First-principles data

| Crystal | System | Method | Length of the newly formed Si–H bond in the product [Å] |
|---|---|---|---|
| (111)-oriented silicon in which every top surface atom carries one H atom | etch step H(g) → H (on the site's neighbour Si), with none of the surface's bonds parted (the first reaction of H• near the Ge-Si back bond of (*Si)GeH2(OH)), computational cell spanning 1.15 nm² in the surface plane | r2SCAN+rVV10 | 1.58 |